- gas-phase reaction PMe3 + NH3 → PMe2(NH2) + CH4: transition-state theory on CCSD(T)//PBE0-D3(BJ) (remark: not checked against measurements; the barrier from the reactants' complex may be much higher) log10(k′/s⁻¹), with k′ the pseudo-first-order rate constant at 100 Pa co-reactant and 200 °C -29.0, log10(k′/s⁻¹), with k′ the pseudo-first-order rate constant at 100 Pa co-reactant and 300 °C -23.3, log10(k′/s⁻¹), with k′ the pseudo-first-order rate constant at 100 Pa co-reactant and 400 °C -19.3
- SiMe3Cl adsorbed on bare θ-TaN(0001), ending in Ta, adsorbed as the whole molecule, 1.12 per square nanometre: r2SCAN+rVV10 (remark: the surface is metastable, as it has a lower form; at best metastable, as a reacted form is lower in r2SCAN+rVV10) E_def,surf 0.12 eV, adsorbate deformation energy 0.34 eV, interaction energy of the deformed adsorbate and surface -1.46 eV, nonlocal dispersion component of E_ads -0.51 eV